Computed values

## orthorhombic HfH₆B (Pban)
r2SCAN+D4 results
net spin moment: 0.00 μ_B/atom

## monoclinic NiCrO₅As (C2/c)
r2SCAN meta-GGA results
net spin moment: 0.12 μ_B/atom

## rhombohedral TlCs₃F₆ (R-3)
r2SCAN meta-GGA results
net spin moment: 0.00 μ_B/atom

## rhombohedral V₂Hf (R-3m)
DFT (PBE) results
net spin moment: 0.00 μ_B/atom